Calculated properties

When the reaction SiH2Cl* + H* → SiH2* + HCl(g) (elimination from an adsorbed fragment; the group's Cl leaves with the other site's H, and its Si atom bonds to that site) at an atom of a step's edge and the lower terrace's nearest (Si-SiH2Cl and C-H) on otherwise hydrogen-covered (000-1) face of 4H-SiC with bilayer steps (periodic surface cell, 2.62 nm²) is calculated with ωB97M-V//r2SCAN+rVV10 (remark: not checked against measurements), the activation energy Ea is 3.18 eV and the Eb,rev referenced to the adsorbed products is 1.68 eV.